First-principles data

## orthorhombic ScGe2 [Cmcm], (001) slab, 3.8 Å thick layer
HISS results
remark: doubtful: it includes the strain energy of another functional's geometry
specific surface energy: 0.9 J/m2

## hexagonal BaPdIn [P-62m], (10-10) slab, 6.7 Å thick layer
r²SCAN+D3(BJ) results
remark: doubtful: it includes the strain energy of another functional's geometry
specific surface energy: 0.8 J/m2

## Zr3VIn2C2 [P3m1], (11-20) surface, 8.1 Å film
MACE-MPA-0 (machine-learned potential) results
specific surface energy: 1.8 J/m2

## D022 WNi3, (100) slab, 8.9 Å thick layer
r²SCAN results
specific surface energy: 3.0 J/m2

## tetragonal ScHf2Si2 [P4/mbm], (100) slab, 7.0 Å thick layer
TM results
remark: doubtful: it includes the strain energy of another functional's geometry
specific surface energy: 2.4 J/m2

## monoclinic Bi2Ge2O7 [C2/m], (110) slab, 5.7 Å thick layer
HSE06 results
specific surface energy: 0.6 J/m2

## hexagonal CsBr [P63/mmc], (11-20) slab, 12.4 Å thick layer
MS2 results
remark: doubtful: it includes the strain energy of another functional's geometry
specific surface energy: 0.2 J/m2

## tetragonal BaCuBi [I41md], (110) slab, 6.6 Å thick layer
PBEsol results
specific surface energy: 0.5 J/m2